Simulation summary

| formula | space group | theory | remark | magnetization M [μ_B/atom] |
|---|---|---|---|---|
| rhombohedral CuLiTe4Y2 | R3m | r2SCAN+rVV10 | - | 0.00 |
| rhombohedral thallium aluminum sulfate (TlAl(SO4)2) | R-3m | r²SCAN | - | 0.00 |
| orthorhombic PdPrSn | Pnma | r²SCAN | 4f moments left out | 0.00 |
| CuAl4As3S2 | I-4m2 | r2SCAN+rVV10 | - | 0.00 |
| rhombohedral lithium hexafluoroarsenate (LiAsF6) | R-3 | r2SCAN+rVV10 | - | 0.00 |
| monoclinic AgCrO5S | C2/c | r2SCAN+U | - | 0.00 |
| orthorhombic Co2LaSi3 | Cmcm | r²SCAN | - | 0.00 |
| rhombohedral CoFePt2 | R-3m | r2SCAN+rVV10 | - | 1.40 |
| monoclinic Cl4F2Rb2Ru | C2/m | r2SCAN+rVV10 | - | 0.00 |
| Li4CaZnFe4O10 | P1 | r²SCAN | - | 0.00 |
| ScTeCl | Pmmn | GGA-PBE | - | 0.00 |
| cubic BCLu3 | Pm-3m | r²SCAN | - | 0.00 |
| orthorhombic AlCuSe4Si | P222 | HSEsol | - | 0.00 |
| CaGa2Se4 | Cccm | r2SCAN+rVV10 | - | 0.00 |
| hexagonal Ag4ClCs3Te3 | P-6m2 | r²SCAN | - | 0.00 |
| tetragonal CaCu3O4 | P4/mmm | r²SCAN | - | 0.00 |